Calculations on KPt3AlO8 (Cm) with DFT-r2SCAN yield a Bader volume averaged over K sites of 18.1 Å^3, a Bader volume averaged over Pt sites of 12.5 Å^3, a Bader volume averaged over Al sites of 3.4 Å^3 and a Bader volume averaged over O sites of 11.6 Å^3.
With DFT-r2SCAN, we obtain for Mg4In3Bi (Pmma) a free-carrier plasma frequency of 6.29 eV, a root-mean-square Fermi velocity of 9.29 ×10⁵ m/s, a resistivity–mean free path product (ρλ) of 12.3 ×10⁻¹⁶ Ω m², a lowest free-carrier plasma energy of 5.79 eV, a maximum plasma frequency of 6.54 eV and a ρλ product along the best axis of 11.6 ×10⁻¹⁶ Ω m².